formula  space group  case  functional  result
trigonal F2O6P2Zr  P-3m1  -  r2SCAN+rVV10  magnetic moment 0.00 μB/atom
La4In4TeI  P-6m2  -  r2SCAN+rVV10  density 6.59 g/cm³; cohesive energy 4.19 eV/atom; states at Fermi level 0.38 per eV per atom
tetragonal Mg2ScZr2  I4/mmm  -  r2SCAN meta-GGA  formation energy 0.00 eV/atom
ThOTe  P4/nmm  temperature: 600, doping: 20  a constant relaxation time in PBEsol with spin-orbit coupling  Seebeck coefficient with 10²⁰ electrons per cm³ at 600 K from the bands alone -78 μV/K; Seebeck coefficient with 10²⁰ holes per cm³ at 600 K from the bands alone 65 μV/K